1. amorphous Ga-Zn oxide (Ga:Zn = 1:1), Ga atom (with a share of the trapped electrons; neighbours O at 1.87, 1.93 and 2.02 Å; nearest metal Zn at 2.50 Å; 1.72 Å from the defect) at an O vacancy holding one H (charge -1; as H on metal; the missing O was bonded to 2 Ga and 1 Zn; nearest metals Zn at 1.7 Å, Ga at 1.7 Å, Ga at 2.1 Å, Zn at 3.4 Å and Ga at 3.5 Å): HSE06 ΔSCF on r2SCAN geometries (remark: not checked against measurements; a learned potential made the glass; metals trap two of the electrons; without the cell's charged background, about 0.2 eV higher per unit of positive charge) core-level Ga 2p binding-energy shift (relative to its element's mean in the defect-free film) -0.95 eV
2. gallium zinc oxide (amorphous, 2 Ga per 1 Zn), Ga atom (with a share of the trapped electrons; neighbours O at 1.86, 1.99 and 2.04 Å; nearest metal Zn at 2.56 Å; 3.43 Å from the defect) at interstitial H (charge -1; as a hydroxyl; nearest metals Ga at 2.4 Å, Ga at 2.4 Å, Ga at 2.7 Å, Zn at 2.8 Å and Ga at 3.1 Å): LAK ΔSCF on r2SCAN geometries (remark: not checked against measurements; a learned potential made the glass; metals trap two of the electrons; includes a lasting rearrangement of the glass; without the cell's charged background, about 0.2 eV higher per unit of positive charge) core-level Ga 2p binding-energy shift (relative to its element's mean in the defect-free film) -0.66 eV
3. a-InGaZnO (In:Ga:Zn = 1:1:2), Ga atom (with a share of the trapped electrons; neighbours O at 1.85 and 1.86 Å; nearest metal In at 2.76 Å; 2.73 Å from the defect) at an O vacancy (charge 0; the missing O was bonded to 1 In and 2 Zn; nearest metals Zn at 1.9 Å, Zn at 2.0 Å, Ga at 2.7 Å, In at 2.7 Å and Zn at 3.5 Å): r2SCAN ΔSCF (remark: not checked against measurements; a learned potential made the glass) core-level Ga 2p binding-energy shift (relative to its element's mean in the defect-free film) 0.13 eV
4. a-InGaZnO (In:Ga:Zn = 2:3:1), Ga atom (with a share of the trapped electrons; neighbours O at 1.87, 1.89 and 1.93 Å; nearest metal In at 2.69 Å; 1.6 Å from the defect) at an O vacancy (charge 0; the missing O was bonded to 1 In and 2 Ga; nearest metals Ga at 1.6 Å, In at 1.7 Å, Ga at 2.8 Å, Ga at 3.2 Å and Ga at 3.6 Å): r2SCAN ΔSCF (remark: not checked against measurements; a learned potential made the glass; includes a lasting rearrangement of the glass) core-level Ga 2p binding-energy shift (relative to its element's mean in the defect-free film) -0.30 eV
5. GaN with Si₃N₄ films on its polar faces, Ga atom (bonded to 3 N at 1.87 to 1.88 Å and 1 H at 1.93 Å; bonded to the added H; 3.3 Å into the GaN from the interface at the N face (000-1) of GaN) at interstitial H (charge +1; 5.2 Å into the GaN from the interface at the N face (000-1) of GaN) in a stack: HSE06 ΔSCF (remark: atoms' shifts narrowly missed their lab check; one small model of the interface) core-level Ga 2p binding-energy shift (relative to the mean line inside the GaN without the defect) 1.43 eV
6. a-InGaZnO (In:Ga:Zn = 3:2:1), Ga atom (neighbours O at 1.82, 1.83, 1.85 and 1.92 Å; nearest metal Ga at 2.84 Å), quenched sample no. 7, free of defects: LAK ΔSCF on r2SCAN geometries (remark: not checked against measurements; a learned potential made the glass) core-level Ga 2p binding-energy shift (relative to its element's mean in the defect-free film) 0.14 eV
7. gallium zinc oxide (amorphous, 5 Ga per 1 Zn), Ga atom (with a share of the trapped electrons; neighbours O at 1.85, 1.88 and 1.90 Å; nearest metal Ga at 2.45 Å; 1.61 Å from the defect) at an O vacancy (charge 0; the missing O was bonded to 2 Ga and 1 Zn; nearest metals Ga at 1.6 Å, Ga at 1.6 Å, Zn at 2.3 Å, Ga at 2.9 Å and Ga at 3.2 Å): HSE06 ΔSCF on r2SCAN geometries (remark: not checked against measurements; a learned potential made the glass) core-level Ga 2p binding-energy shift (relative to its element's mean in the defect-free film) -0.56 eV
8. zinc-blende GaP (F-43m), N on P's site next to Te on P's site, charge +1, atom: Ga with 1 N at 2.01 Å, 2 P at 2.38 Å and 1 Te at 2.67 Å, 2.0 Å from the defect: HSE06 ΔSCF on r2SCAN geometries (remark: such values missed their lab check, which had only other elements; one k-point can split like atoms by about 0.3 eV) core-level Ga 2p binding-energy shift (relative to the perfect crystal) 0.80 eV